Crystal  Space group  System  Method  Remark  Electron work function [eV]  observed
vanadium disilicide  P6222  (10-12) facet, outer planes as cut: VSi/Si/Si2/Si at depths of 0.0/0.4/0.8/1.3 Å  rev-vdW-DF2  not checked against measurements  4.60  VSi2 (P6222): work function 3.2 eV (298 K)
copper  Fm-3m  (223) facet, non-reconstructed, misoriented from the (111) plane  r2SCAN+rVV10 on rescaled PBEsol geometries  not checked against measurements  4.73  Cu (Fm-3m): work function 4.5 eV (approximate)
cobalt disilicide  -  (110) facet, fluorite structure, unreconstructed, vicinal to (111), terraces terminated by a complete Si-Co-Si trilayer, second most stable edge termination in PBEsol at mid-range chemical potentials, lowest-coordinated atom 3-fold Si, Si excess of 1 per period relative to bulk plus terraces  RPBE on rescaled PBEsol geometries  not checked against measurements  4.82  -
NbSi2  P6422  (10-12) surface, outer planes as cut: Si/NbSi/Nb/NbSi at depths of 0.0/0.4/0.8/1.3 Å  RPBE//rev-vdW-DF2  not checked against measurements  4.04  NbSi2 (P6222): work function 4.34 eV
molybdenum (110) surface with a quarter of its top-layer atoms replaced by silver  -  -  r2SCAN+rVV10  the added element's arrangement is assumed  4.73  -
TiN  Fm-3m  (221) surface, unreconstructed, vicinal to N-ended (111), second lowest-energy edge termination in PBEsol at midway chemical potentials, whose least coordinated atom is N with 2 neighbours, with 0.33 more N atoms per period than the crystal and its terraces would have  LDA on rescaled PBEsol geometries  not checked against measurements  7.54  TiN (Fm-3m): work function 4.7 eV
Ru(0001) with Ga in a quarter of its top layer  -  -  r2SCAN+rVV10  the slab's magnetism may be an artefact; the added element's arrangement is assumed  4.92  -
hafnium monosilicide  Pnma  (101) facet, outer planes as cut: Si/Hf/Hf/Hf at depths of 0.0/0.1/1.1/1.5 Å, axes: 6.9 × 3.8 × 5.2 Å  RPBE//rev-vdW-DF2  not checked against measurements  4.09  -
coherently strained 2 ML Cu overlayer on Ir(111)  -  -  PBEsol  the added element's arrangement is assumed  4.60  -
platinum silicide  Pnma  (001) facet, outer planes as cut: Pt/Si/Si/Pt at depths of 0.0/0.7/1.7/2.3 Å, axes: 5.7 × 3.6 × 6.0 Å  RPBE//rev-vdW-DF2  not checked against measurements  4.65  PtSi (Pnma): work function 4.97 eV
W(110)  -  -  r2SCAN+rVV10  -  4.98  -
tantalum trialuminide  I4/mmm  (103) facet, outer planes as cut: Al/Al/Al/Ta at depths of 0.0/0.6/1.1/1.7 Å, axes: 3.8 × 3.8 × 8.6 Å  RPBE//rev-vdW-DF2  not checked against measurements  3.78  Al3Ta (phase not stated): work function 3 eV (1500 K, approximate)
Mo3Si  Pm-3n  (111) surface, outer planes as cut: Si/Mo3/Si/Mo3 at depths of 0.0/0.7/1.4/2.1 Å  optB88-vdW//rev-vdW-DF2  not checked against measurements  4.59  -
θ-TaN(0001), with a full layer of NH in the places of the next N  -  -  r2SCAN+rVV10  an idealized termination  2.97  -
Al(111) with Co in a quarter of its top layer  -  -  RPBE  the clean slab's structure differs between functionals; the added element's arrangement is assumed  3.90  -
coherently strained 2 ML W overlayer on Ta(110)  -  -  PBEsol  the added element's arrangement is assumed  4.71  -
Rh2Si  Pnma  (111) surface, outer planes as cut: Rh/Rh/Rh/Rh at depths of 0.0/0.2/0.4/0.5 Å, axes: 5.5 × 3.9 × 7.4 Å  r2SCAN+rVV10//rev-vdW-DF2  not checked against measurements  4.56  -
Al1 Ir1  Pm-3m  (210) facet, outer planes as cut: Al/Ir/Al/Ir at depths of 0.0/0.7/1.3/2.0 Å  rev-vdW-DF2  not checked against measurements  4.30  -
nickel monosilicide  Pnma  (001) facet, outer planes as cut: Si/Si/Ni/Ni at depths of 0.0/0.9/1.5/2.2 Å, axes: 5.2 × 3.4 × 5.6 Å  r2SCAN+rVV10//rev-vdW-DF2  not checked against measurements  4.95  NiSi (Pnma): work function 4.84 eV (approximate value)
zirconium (0001) surface  -  -  RPBE  the program warned about an electronic state; the slab's magnetism may be an artefact  4.03  -
ZrSi2  Cmcm  (130) surface, outer planes as cut: Zr/Si/Si/Zr at depths of 0.0/0.1/1.0/1.1 Å, axes: 3.7 × 14.8 × 3.7 Å  r2SCAN+rVV10//rev-vdW-DF2  not checked against measurements  3.30  ZrSi2 (Cmcm): work function 3.9 eV
nickel monoaluminide  Pm-3m  (4 4 -1) surface, unreconstructed, vicinal to (110), second most stable step-edge termination (PBEsol, mid-range chemical potentials), lowest-coordinated atom 7-fold Ni, deficit of 0.5 Al atoms per period relative to bulk plus terraces  LDA on rescaled PBEsol geometries  not checked against measurements  4.91  -
ruthenium aluminide  Pm-3m  (110) facet, without surface reconstruction  LDA on rescaled PBEsol geometries  not checked against measurements  4.99  -
Al1 Pd1  P213  (100) facet, outer planes as cut: AlPd/AlPd/Al/Pd at depths of 0.0/1.5/2.4/2.5 Å  r2SCAN+rVV10//rev-vdW-DF2  not checked against measurements  4.60  -